First-principles data

Q: What does PBEsol give for GdInO3 (space group P-3m1) ((2,2) superlattice)?
A: The electron effective mass is 0.31 electron masses.